Computed values

[r2SCAN+rVV10] one B adatom on bare c-TaN(100) (distorted) (remark: not checked against measurements; the adatom is metastable, as it's lower once it enters or rearranges the surface; the slab's magnetism may be an artefact; a soft, vacancy-free slab, unlike the real crystal): adsorption energy from the free atom (negative if bound) = -5.929 eV
[HSE06] bixbyite In₂O₃ (space group Ia3̄, No. 206), complex formed by an interstitial F atom and a Mo-for-In substitution (Fᵢ–Mo_In), energetically preferred configuration in each charge state (remark: the supercell may bias an open shell's anisotropy; not checked against measurements): slope of the formation energy with tensile biaxial strain in the (001) plane (charge +1, Fermi level at the valence band top, minimum over orientations) = -36 meV/%, slope of the formation energy with tensile biaxial strain in the (001) plane (charge +1, Fermi level at the valence band top, maximum over orientations) = 3 meV/%, slope of the formation energy with tensile strain under uniaxial stress along [110] (charge +1, Fermi level at the valence band top, minimum over orientations) = -45 meV/%, slope of the formation energy with tensile strain under uniaxial stress along [110] (charge +1, Fermi level at the valence band top, maximum over orientations) = 21 meV/%
[DD-RSH-CAM] Al₃YN₄ (space group Cm, No. 8), Re-for-Al substitution (Re_Al), ordered-alloy cell, site 2a, N coordination number 4, mean interatomic distance to these N atoms 1.96 Å (remark: spin-orbit coupling matters here, and is left out; less sure for a partly filled d or f shell): transition level above valence band (+4/+3) = 1.05 eV, transition level below conduction band (+4/+3) = 3.21 eV, transition level above valence band (+3/+2) = 1.48 eV, transition level below conduction band (+3/+2) = 2.78 eV, transition level above valence band (+2/0) = 2.78 eV, transition level below conduction band (+2/0) = 1.48 eV
[LDA on PBEsol geometries] ScAl₃ (space group Pm3̄m, No. 221), randomly distributed substitutional Ta on Sc sites, defect-to-lattice-site ratio 2.9:100, corresponding to 12% of the scandium positions: density of states at the Fermi level = 0.34 states/(eV atom)
[r2SCAN ΔSCF on r2SCAN+rVV10 geometries] clean hexagonal La₂O₃(0001), F atom (bonded to C, and to La of the surface) of intact adsorbed hexafluoroacetylacetone (enol), surface coverage 0.83 nm⁻² (remark: its lab check passed, but had no case like this; a little less sure, as it converged slowly): core-level F 1s binding energy (from the vacuum level of the adsorbate-free surface, calibrated to one measured line) = 692.81 eV
[r2SCAN] zircon-type ZrSiO₄, Zr vacancy (V_Zr), total magnetic moment 0 μB for q = 0 and 1 μB for q = -1, metastable configuration at q = -1 (remark: the spin is unsure; a lower electronic state was found; one charge is never the lowest (negative U); the carrier changes its orbital on the way; such barriers missed their lab check, and real ones can be far lower): classical capture barrier from the configuration-coordinate curves (hole capture at charge -1) = 0.01 eV
[HSE06] wurtzite AlN (space group P63mc), C on N's site next to Ga on Al's site, charge 0, spin 1/2, about C1 symmetry, nucleus: Al with 3 N at 1.87 to 1.89 Å and 1 C at 2.04 Å, 2.04 Å from the atom with the most spin (remark: the isotropic part lacks core polarization): isotropic ²⁷Al hyperfine coupling a = 55.2 MHz, axial ²⁷Al hyperfine coupling b (A∥ = a + 2b) = 18.9 MHz
[rev-vdW-DF2 on r2SCAN+rVV10 geometries] free-standing monolayer 1T-PtSe₂ with one Pt vacancy and one adsorbed Mg atom (remark: not checked against measurements; may not be converged; a trap on the path costs more to leave; from below, a trap on the path costs more to leave; leaving the opening costs more; this method shows no barrier at that structure): barrier to pass through the sheet from where it lands (from above) = -0.13 eV
[DD-r2SCAN] diamond (C), complex formed by substitutional Mg and substitutional Al (Mg_C–Al_C), energetically preferred configuration in each charge state: lowest principal value of the elastic dipole (positive if it expands the crystal) (charge 0) = 19.6 eV, middle principal value of the elastic dipole (positive if it expands the crystal) (charge 0) = 57.7 eV, highest principal value of the elastic dipole (positive if it expands the crystal) (charge 0) = 66.2 eV
[rev-vdW-DF2] TS for H penetration into the Si/Ti-terminated Ti₅Si₃(0001) surface, 5 H adatoms per cell (10.4 per nm²), the least tightly bound one between its lowest-energy adsorbed and absorbed (up to 2.15 Å deep) states, the rest staying on the surface (remark: the highest saddle may be that of a move along the surface; the saddle leads to a state with another adatom moved): height of H above the clean surface's top atoms = 0.84 Å, distance from H to the nearest Ti = 1.85 Å, distance from H to the nearest Si = 2.19 Å, distance from H to the nearest H = 2.27 Å, distance from H to the nearest other H of the layer = 2.27 Å, Bader charge of H = -0.52 e
[DD-PBE0 on HSE06 geometries] cubic Y₂O₃, Cl-for-O substitution (Cl_O), charge -1, spin 1, about C1 symmetry, nucleus: Cl with 4 Y at 2.54 to 2.75 Å and 2 O at 2.90 Å, part of the defect, 2.66 Å from the atom with the most spin: quadrupole coupling eQVzz/h of ³⁵Cl = -4.82 MHz, net spin on the atom (in its Voronoi cell) = 0.012 electrons
[r2SCAN+rVV10//rev-vdW-DF2] reaction Ir(C2H4)2(acac)* → Ir(C2H4)2* + acac* on Ir(111) precovered with 5.6 CO per nm², 1.61 nm² cell, acac: acetylacetonate (remark: the same calculation in rev-vdW-DF2 missed its lab check on clean surfaces' barriers; DFT didn't follow the whole path; it binds differently on the clean surface): energy of the transition state less that on the clean surface, both relative to the gas = 1.01 eV
[r2SCAN] zinc-blende InP (space group F4̄3m, No. 216), complex formed by an interstitial H atom and a Se-for-P substitution (Hᵢ–Se_P), charge 0, C3v symmetry, local vibrational mode: the 2nd highest of 2 found about its light atoms, a bend or wag of H across its bond to In, 2-fold degenerate: share of the mode's kinetic energy (on the defect's H) = 0.97
[r2SCAN] amorphous In-Ga oxide (In:Ga = 1:1), O atom (bonded to 2 In and 1 Ga at 1.86 to 2.18 Å), defect-free, quenched sample 7 (remark: such values missed their lab check; a learned potential made the glass): quadrupole coupling C_Q of ¹⁷O = 5.03 MHz, field-gradient asymmetry η = 0.48
[HSE06] ordered Hf₀.₅Zr₀.₅O₂ (space group Pc, No. 7), complex formed by a Ti-for-Hf substitution and an Al-for-Zr substitution (Ti_Hf–Al_Zr), polar orthorhombic phase, Hf and Zr in alternate (001) planes, charge -2, spin 1/2, about C1 symmetry, nucleus: O with 1 Ti at 2.03 Å, 1 Zr at 2.06 Å and 1 Hf at 2.11 Å, 2.03 Å from the atom with the most spin: isotropic ¹⁷O hyperfine coupling a = 4.38 MHz, axial ¹⁷O hyperfine coupling b (A∥ = a + 2b) = -1.73 MHz, quadrupole coupling eQVzz/h of ¹⁷O = 1.80 MHz, field-gradient asymmetry η = 0.35, net spin on the atom (in its Voronoi cell) = 0.011 electrons, net s spin on the atom (in its PAW sphere) = -0.001 electrons
[HISS] diamond cubic Si (space group Fd3̄m, No. 227), native Si interstitial (Siᵢ), total magnetic moment 1 μB for q = +1 and 0 μB for q = 0, metastable configuration at q = +1 (remark: one charge is never the lowest (negative U); such values missed their lab check): relaxation energy (charge +1, from the geometry of charge 0) = 0.35 eV, relaxation energy (charge 0, from the geometry of charge +1) = 0.40 eV